DFT results

Sb2Se2Te in R-3m (-1% uniaxial strain along [11-20]) was studied in rVV10 (remark: doubtful: the gap is so narrow that the bands may be crossed or inverted), where its calculated VBM–CBM gap equals 0.13 eV.